Calculated properties

## Ag4Al5 (P-1)
r2SCAN meta-GGA results
lowest plasmon excitation energy: 13.15 eV

## K2HgReCl8 (P2/m)
r²SCAN+rVV10 results
EFG tensor eigenvalue V_zz for Hg: -50.3 ×10²¹ V/m²
asymmetry parameter η of the Hg EFG tensor: 0.36

## rhombohedral LaAlO3 (R-3c), Mg on Al's site next to Mg on Al's site
HSE06 hybrid DFT results
remark: the host may rearrange around Mg_Al–Mg_Al(+1); the host may rearrange around Mg_Al–Mg_Al(0); a level of Mg_Al–Mg_Al may be missing
donor level (0/+) above E_v: 0.28 eV
donor level (0/+) below E_c: 5.19 eV

## La3Fe7B2 (R-3m)
r²SCAN + spin-orbit coupling results
magnetocrystalline anisotropy constant: -0.92 MJ/m³
magnetic anisotropy energy (MAE): -0.15 meV per magnetic atom

## La2Ni3IrSi4 (P-4m2)
r2SCAN meta-GGA results
Ir NQCC (absolute value): 181 MHz
highest ν_NQR(Ir): 90.6 MHz

## a-Al0.8Si0.2O0.97N0.42 on Si
r2SCAN meta-GGA results
remark: a learned potential made the glass; this method failed its lab check
gate dielectric density: 2.935 g/cm³
ion-clamped dielectric constant of the insulator: 3.067

## NiSiF6 (R-3)
GW (G0W0@r²SCAN) results
CBM splitting between the two spin channels: 1.28 eV

## Ag2Mo2O7 (P-1), Fe on Mo's site, site 2i at 0.33 0.32 0.75
r²SCAN with HSE06 band edges results
classical energy barrier for hole capture by multiphonon emission at charge -2: 0.73 eV